Calculations on a (11-20) slab of TiTaZnC (around 9 Å in thickness, indices relative to the ordered structure's axes) with MS-B86bl yield a mean density of states in a window of roughly ±0.2 eV centred on EF of 0.562 states/eV per atom.
With PET-OMat-S (machine-learned potential), we obtain for In2AlAs2Sb (I-4m2) (remark: without LO-TO splitting) a highest optical phonon frequency at Γ of 316 cm-1.
With r2SCAN+SOC, we obtain for the Al(Ti)^{×} defect in monoclinic ZrTi2Al5 (C2/m, #12) (calculated in a cell of 32 atoms) a mean density of states in a window of roughly ±0.4 eV centred on EF of 0.437 states/eV per atom.
With r2SCAN+rVV10, we obtain for monoclinic WMo3STe7 (Cm, #8) a calculated max. energy gap near EF of 0.746 eV and a calculated highest occupied to lowest unoccupied eigenvalue gap of 0.746 eV.
With HISS, we obtain for the C(Ge)^{×} defect (site 2 of 5) in monoclinic Sn3Si5C3Ge5 (Pm, #6) (calculated in a cell of 32 atoms) a mean density of states in a window of roughly ±0.4 eV centred on EF of 0.056 states/eV per atom.
Calculations on the (10-11) facet of rhombohedral Ni3Sn4 (R-3m, #166) (10.5 Å slab) with BEEF-vdW yield a work function of 4.57 eV.
Calculations on rhombohedral AgSn2Sb (R-3m, #166) with PET-OMat-S (machine-learned potential) yield an atomic volume of 27.0 Å^3/atom.
With DFT (PBEsol), we obtain for orthorhombic Sc3InBi2O4 (Amm2, #38) an atomic volume of 17.5 Å^3/atom.
With DFT (PBEsol), we obtain for the As(O) defect (site 2 of 2) in triclinic LiC2HO2 (P-1, #2) (1 of 16 replaced) (remark: doubtful: the cell isn't fully relaxed) a net spin magnetic moment per cell of 1 Bohr magnetons and a highest spin moment of any atom of 0.237 Bohr magnetons.
With DFT-LDA, we obtain for the C(i)^{×} defect in rhombohedral V5Al2C3 (R-3m, #166) (calculated in a cell of 40 atoms) a mean density of states in a window of roughly ±0.4 eV centred on EF of 0.546 states/eV per atom.
Calculations on In3Al3GaP2As5 (Cm) with hybrid DFT (HSE06) yield a ΔEf of -0.48 eV per atom.
Calculations on a 2D form of monoclinic CaThI6 (C2/m, #12) (1 ML) with r2SCAN+D3(BJ) yield a ΔEf of -1.75 eV per atom.
Calculations on the V(B)^{×} defect (next to 1 B) in orthorhombic W3RhB3 (Cmcm, #63) (42-atom supercell, referenced to the pure elements) with DFT (r2SCAN) yield a formation enthalpy of 1.17 eV.
Calculations on a 2D form of Bi2STeI2 with SCAN (remark: doubtful) yield a conduction band minimum below the vacuum level of 4.81 eV.
Calculations on orthorhombic Rh2Ir3Pt3 (C222, #21) with MACE-MPA-0 (machine-learned potential) yield a bulk modulus of 316 GPa.
With DFT (PBEsol), we obtain for the Au(Si) defect in ThSi2-type YSi2 (1 of 20 replaced) a mean density of states in a window of roughly ±0.4 eV centred on EF of 0.403 states/eV per atom.